zincblende BN, Cu on the B site, charge -2, atom: B with 4 N at 1.48 to 1.59 Å, 2.6 Å from the defect | r2SCAN meta-GGA | QTAIM atomic charge of B in the ground state: 2.23 e | Δq_Bader(B) relative to the pristine bulk: 0.00 e
α-quartz SiO2 (space group P3221), B on Si's site next to F on O's site, charge 0, atom: B with 3 O at 1.36 to 1.37 Å, part of the defect | r2SCAN meta-GGA | QTAIM atomic charge of B in the ground state: 2.40 e
gallium arsenide (GaAs) (space group F-43m), B substituting for Ga at the (110) antiphase boundary, after a lateral shift from the ideal structure, charge state 0 | r²SCAN (VASP) | net atomic charge of B from Bader analysis, site nearest the fault plane: 0.0 e | distance from B on the site closest to the fault plane to its nearest As neighbor: 2.155 angstrom | B off-site displacement (site nearest the fault plane): 0.09 angstrom | QTAIM charge of B at a site remote from the fault: 0.2 e | shortest nearest-neighbour distance d(B–As) at a site remote from the fault: 2.160 angstrom | off-site shift Δr(B) at a site remote from the fault: 0.01 angstrom